DFT results

Formula, Symmetry, Functional, Remark, Formation enthalpy [eV per atom]
Cu-Ag compound Cu₂Ag, #63, vdW-DF3-opt1, doubtful: it includes the strain energy of another functional's geometry, 0.1
Pd-Al-In compound Pd₉AlIn₂, #71, hybrid DFT (HSE06), -, -0.7
Rb₂As₂Cl₃F₅, #1, WC, doubtful: it includes the strain energy of another functional's geometry, -1.9
Sr-Sc-Al compound SrScAl₂, #38, WC, doubtful: it includes the strain energy of another functional's geometry, -0.2
In5GaAs3P3, P3m1, hybrid DFT (HSE06), doubtful: it includes the strain energy of another functional's geometry, -0.3
Ga3Al2Bi5, I-4m2, vdW-DF2, -, -0.1
lanthanum ruthenium boride (LaRu₂B₂), #70, TM, -, -0.5
WS, P-6m2, DFT (PBEsol), -, 0.0
ordered GaP₀.₇₅As₀.₂₅, #166, MACE-MPA-0 (machine-learned potential), -, -0.1
Y₄P₃Se, #139, DFT (r2SCAN), -, -2.0
CaZnGa2, Cmcm, r2SCAN+rVV10, -, -0.4
aluminum indium gallium oxide (AlIn₂GaO₆), #187, DFT (PBEsol), -, -2.1
titanium niobium boride (Ti₂NbB₂), #127, hybrid DFT (HSE06), -, -0.6
ordered In₀.₈Al₀.₂Sb, #119, hybrid DFT (HSE06), -, -0.2
iridium germanide (IrGe₂), #58, r2SCAN+rVV10, -, -0.2
InAlAsP, #115, DFT (PBEsol), -, -0.3
LuInSb₂O₈, #8, DFT (PBEsol), -, -1.9
Au4SnSb, C2/m, PET-OMAD-S (machine-learned potential), -, 0.0
Cs-K-Au-Bi compound CsK₂Au₃Bi₂, #166, DFT (r2SCAN), -, -0.5
PtCoSi, F-43m, MACE-MPA-0 (machine-learned potential), -, -0.5
Ba₂MnTeO₆, #225, DFT (r2SCAN), not the ground state, -2.3
Co-Ni compound CoNi₃, #139, DFT (r2SCAN), -, 0.0
Ir-Pd-In-Ga compound Ir₄Pd₂InGa₅, #139, AM05, doubtful: it includes the strain energy of another functional's geometry, -0.4
SnGe₂SiO₈, #10, DFT (LDA), doubtful: it includes the strain energy of another functional's geometry, -2.2
Mn-Co-In compound MnCo₂In₃, #65, DFT (r2SCAN), -, 0.0
Mg₂SnGeN₄, #7, PET-OMAD-S+D3(BJ) (machine-learned potential), -, -0.7
calcium gold copper silicide (CaAuCuSi₂), #119, MACE-MPA-0 (machine-learned potential), -, -0.4
BaLaTeS, #12, DFT (PBEsol), -, -1.9
Hg3MgSe2Te2, R3m, DFT (r2SCAN), -, -0.5
LiRuP₂O₆, #146, DFT (PBEsol), -, -1.4
titanium vanadium nitride (Ti₂V₂N₃), #12, hybrid DFT (HSE06), doubtful: it includes the strain energy of another functional's geometry, -1.4
yttrium indium zirconium telluride (Y₃In₃ZrTe₈), #166, rMS-RPBEl, -, -1.0